Calculated properties

Task: estimate the PBE+D3(BJ) result for MgSn₃O₄ in No. 8 (+2.4% axial strain along [001] at fixed cross-section).
Answer: lowest optical phonon at the zone centre (negative if imaginary) 26.74 cm⁻¹

Task: estimate the PET-OMat-S (machine-learned potential) result for CoAgCu₂ in No. 166.
Answer: lowest optical phonon at the zone centre (negative if imaginary) 59.36 cm⁻¹

Task: estimate the MACE-MPA-0 (machine-learned potential) result for TbInAs in P-6m2.
Answer: lowest optical phonon at the zone centre (negative if imaginary) -30.19 cm⁻¹

Q: What does PBE+D3(BJ) give for Re₂SSe₃ in No. 164?
A: The lowest optical phonon at the zone centre (negative if imaginary) is 17.20 cm⁻¹.

Q: What does PET-OMat-S (machine-learned potential) give for RuNiAg₂ in No. 123?
A: The lowest optical phonon at the zone centre (negative if imaginary) is 85.40 cm⁻¹.

Q: What does rev-vdW-DF2 give for PtSiCSn in No. 160?
A: The lowest optical phonon at the zone centre (negative if imaginary) is 88.42 cm⁻¹.

Task: estimate the vdW-DF2 result for ε-TiH₂ in No. 139 ((001)-plane biaxial strain: +1.6%, cell clamped out of plane).
Answer: lowest optical phonon at the zone centre (negative if imaginary) 908.3 cm⁻¹

Task: estimate the DFT (PBE) result for Al₂PAs in No. 160 (+2.4% isotropic strain within the (0001) plane).
Answer: lowest optical phonon at the zone centre (negative if imaginary) 91.88 cm⁻¹ and mean electronic relative permittivity 8.988

Q: What does MACE-MPA-0 (machine-learned potential) give for CdNiO2 in P3m1 (remark: doubtful: it relaxed to a cell whose proportions differ from the given one's by over 8%)?
A: The lowest optical phonon at the zone centre (negative if imaginary) is 75.66 cm⁻¹.

Q: What does DFT (PBEsol) give for ferroelectric LiNbO3 in R3c (-1% uniaxial strain along [1-100])?
A: The lowest optical phonon at the zone centre (negative if imaginary) is 148.6 cm⁻¹, the mean electronic relative permittivity is 5.450 and the long-wavelength refractive index (mean over directions) is 2.335.
In the lab, unstrained LiNbO3 (R3c) shows an electronic permittivity of 4.5 (single crystal, at 1060 nm, square of refractive index at 1.06 um) and a refractive index of 2.2 (at 1060 nm, 298 K).

Q: What does PET-OMat-S (machine-learned potential) give for Fe₃Co₄Ni₂Sn₃ in No. 164?
A: The lowest optical phonon at the zone centre (negative if imaginary) is 34.79 cm⁻¹.

Task: estimate the DFT (PBE) result for Ba2SnTiO6 in Fm-3m.
Answer: lowest optical phonon at the zone centre (negative if imaginary) 113.9 cm⁻¹, mean electronic relative permittivity 5.334, long-wavelength refractive index (mean over directions) 2.310 and birefringence (extraordinary less ordinary index) 0.000

Task: estimate the DFT (r2SCAN) result for TaNb₂C₃ in No. 71.
Answer: lowest optical phonon at the zone centre (negative if imaginary) 126.0 cm⁻¹

Q: What does SevenNet-0 (machine-learned potential) give for HfZrVN3 in P3m1?
A: The lowest optical phonon at the zone centre (negative if imaginary) is 43.61 cm⁻¹.

Q: What does SevenNet-l3i5 (machine-learned potential) give for PbMg₃Se₂Te₂ in No. 6?
A: The lowest optical phonon at the zone centre (negative if imaginary) is 15.25 cm⁻¹.

Q: What does DFT (PBEsol) give for TaAl in No. 123?
A: The lowest optical phonon at the zone centre (negative if imaginary) is 218.5 cm⁻¹.

Task: estimate the PET-OMAD-S (machine-learned potential) result for KScSTe in No. 25.
Answer: lowest optical phonon at the zone centre (negative if imaginary) 27.74 cm⁻¹

Q: What does PET-MAD-S 1.6+D3(BJ) (machine-learned potential) give for PbZnTe₂ in No. 115 (lattice fixed to that of HgZnTe₂)?
A: The lowest optical phonon at the zone centre (negative if imaginary) is -33.97 cm⁻¹.

Q: What does MACE-MPA-0 (machine-learned potential) give for CuGaSn₂O₆ in No. 25?
A: The lowest optical phonon at the zone centre (negative if imaginary) is -154.7 cm⁻¹.

Task: estimate the DFT (PBEsol) result for LaAl₄ in No. 139 (lattice fixed to that of SrAl₄).
Answer: lowest optical phonon at the zone centre (negative if imaginary) 96.08 cm⁻¹

Q: What does PET-OMAD-S (machine-learned potential) give for TaMo₂CN₂ in No. 187?
A: The lowest optical phonon at the zone centre (negative if imaginary) is 132.1 cm⁻¹.

Q: What does DFT (PBEsol) give for Pb4Te3Se in Pm-3m?
A: The lowest optical phonon at the zone centre (negative if imaginary) is -41.13 cm⁻¹.

Q: What does PET-MAD-S 1.6 (machine-learned potential) give for a 2D sheet of WReO₆ (biaxial in-plane strain ε = +2.4%)?
A: The lowest optical phonon at the zone centre (negative if imaginary) is -42.65 cm⁻¹.

Q: What does r2SCAN+rVV10 give for InGaS₂ in No. 186?
A: The lowest optical phonon at the zone centre (negative if imaginary) is 21.42 cm⁻¹.